Calculations on Li2CaRuF8 [Cmmm] with r2SCAN yield a Vzz(Li) of 0.059 ×10²¹ V/m², a ηQ(Li) of 0.41, a size of the Li NMR quadrupolar coupling CQ of 0.057 MHz, a highest nuclear quadrupole resonance frequency of lithium of 0.029 MHz, a Vzz(Ca) of 5.45 ×10²¹ V/m² and a ηQ(Ca) of 0.92. With r2SCAN, we obtain for Bi2O2(SeO4) [Ccce] a Vzz(Bi) of 9.89 ×10²¹ V/m², a ηQ(Bi) of 0.70, a size of the Bi NMR quadrupolar coupling CQ of 101 MHz, a highest nuclear quadrupole resonance frequency of bismuth of 16.1 MHz, a Vzz(Se) of -2.18 ×10²¹ V/m² and a ηQ(Se) of 0.05.